Calculated properties

| Crystal | System | Method | Remark | Result |
|---|---|---|---|---|
| interstitial B at the coincidence interface of RuAl(110) with Ta-terminated WC-type TaN(0001) | one solute atom per 1.51 nm², matched at 6:10 surface cells, rotated by 24.7°, TaN strained by 1.6% and -0.5% | r2SCAN meta-GGA | not checked against measurements; an idealized interface, with no sites tried inside the TaN; its electronic state is unsure; the host has moments that may be an artifact; the conductor would break within itself first | free-surface segregation energy from an interstitial site in bulk RuAl (negative if bound), solute on the TaN fracture surface -1.04 eV |
| interstitial F at the metastable form of the coincidence interface of RuAl(110) with O-terminated α-quartz SiO2(0001) | one solute atom per 1.26 nm², matched at 10:6 surface cells, rotated by 0°, SiO2 strained by 1.1% and -1% | r2SCAN meta-GGA | not checked against measurements; an idealized interface, with no sites tried inside the SiO2; the partner has distorted; the clean interface may be only metastable; may not be fully relaxed; the host has moments that may be an artifact; the interface was relaxed in a higher electronic state; the conductor would break within itself first; the fracture surfaces are metastable; the bare oxygen-rich face may have a lower form | energy to move a solute from an interstitial site in bulk RuAl to the RuAl fracture surface (negative if bound) -5.95 eV |
| interstitial H at the coincidence interface of RuAl(110) with N-terminated TiN(111) | one solute atom per 1.64 nm², matched at 13:21 surface cells, rotated by 11.3°, TiN strained by 1.7% and -1.2% | r2SCAN meta-GGA | not checked against measurements; an idealized interface, with no sites tried inside the TiN; the host has moments that may be an artifact | energy to move a solute from an interstitial site in bulk RuAl to the RuAl fracture surface (negative if bound) -1.11 eV |